Computed values

Q: What does r²SCAN give for an O atom (bonded to 2 In and 2 Zn; 3.70 Å from the defect) at an O vacancy holding two H (charge +2; as one H on metal and a hydroxyl; the missing O was bonded to 2 In and 2 Zn; nearest metals In at 2.0 Å, In at 2.2 Å, Zn at 2.2 Å, Zn at 2.3 Å and Ga at 3.4 Å) in a-InGaZnO$_{4}$ at a low density of 5.24 g/cm³ (remark: such values missed their lab check; a learned potential made the glass)?
A: The NQCC C_Q for ¹⁷O is 2.53 MHz and the quadrupolar asymmetry is 0.76.